* Pd4CoFe3 (space group C2/m), neutral vacancy on the Co sublattice, calculated in a cell of 32 atoms: GGA-PBEsol mean outward relaxation of the nearest neighbours around the defect -0.001 Å, maximum displacement of a host atom from its unrelaxed position 0.049 Å
* PdRu3Ti8 (space group P4/mmm), neutral Ti-on-Ru antisite defect (site 2 of 2), calculated in a cell of 48 atoms: r2SCAN meta-GGA mean outward relaxation of the nearest neighbours around the defect 0.048 Å, maximum displacement of a host atom from its unrelaxed position 0.087 Å
* BiScO3 (space group R-3), neutral Bi-on-Sc antisite defect, calculated in a cell of 30 atoms: r2SCAN meta-GGA mean outward relaxation of the nearest neighbours around the defect 0.169 Å, maximum displacement of a host atom from its unrelaxed position 0.690 Å
* Ti5Mo3N4 (space group Pmm2), neutral Ti vacancy (site 2 of 5), 24-atom cell: r2SCAN meta-GGA mean outward relaxation of the nearest neighbours around the defect -0.009 Å, maximum displacement of a host atom from its unrelaxed position 0.124 Å
* Sc3In3AlN7 (space group R3m), neutral Sc-on-In antisite (site 2 of 3), 42-atom cell: r2SCAN meta-GGA mean outward relaxation of the nearest neighbours around the defect -0.045 Å, maximum displacement of a host atom from its unrelaxed position 0.048 Å
* AuNi8 (space group I4/mmm), neutral vacancy on the Ni sublattice (next to 2 Au and 10 Ni), calculated in a cell of 27 atoms: GGA-PBEsol mean outward relaxation of the nearest neighbours around the defect -0.022 Å, maximum displacement of a host atom from its unrelaxed position 0.125 Å
* CaGe3S4 (space group Pm), neutral vacancy on the S sublattice (site 4 of 4), calculated in a cell of 32 atoms: rVV10 mean outward relaxation of the nearest neighbours around the defect -0.408 Å, maximum displacement of a host atom from its unrelaxed position 1.617 Å
* HgCdSTe (space group Pm), neutral vacancy on the Cd sublattice (next to 2 S and 2 Te), calculated in a cell of 24 atoms: r2SCAN meta-GGA mean outward relaxation of the nearest neighbours around the defect -0.187 Å, maximum displacement of a host atom from its unrelaxed position 0.406 Å
* Al5Ge (space group Cmmm), neutral Ge-on-Al antisite defect (site 3 of 3), calculated in a cell of 36 atoms: r2SCAN meta-GGA mean outward relaxation of the nearest neighbours around the defect 0.021 Å, maximum displacement of a host atom from its unrelaxed position 0.082 Å
* Cu11CaSi (space group P-1), neutral vacancy on the Cu sublattice (next to 1 Ca, 12 Cu and 1 Si), calculated in a cell of 26 atoms: r2SCAN meta-GGA mean outward relaxation of the nearest neighbours around the defect -0.002 Å, maximum displacement of a host atom from its unrelaxed position 0.172 Å
* Ni7Cu2 (space group P-31m), neutral Ni vacancy (next to 6 Cu and 6 Ni), 27-atom cell: r2SCAN meta-GGA mean outward relaxation of the nearest neighbours around the defect -0.013 Å, maximum displacement of a host atom from its unrelaxed position 0.036 Å
* YCo2Zn10 (space group C2/m), neutral Zn-on-Co antisite, 26-atom cell: r2SCAN meta-GGA mean outward relaxation of the nearest neighbours around the defect 0.056 Å, maximum displacement of a host atom from its unrelaxed position 0.092 Å